First-principles data

crystal	symmetry	system	theory	density of electronic states g(E) within roughly 0.4 eV on either side of the Fermi level [states/eV per atom]
rhombohedral NiSr2Ge	R3m	neutral antisite Ni on the Ge sublattice (Ni(Ge)), simulation box of 28 atoms	HSE06	0.612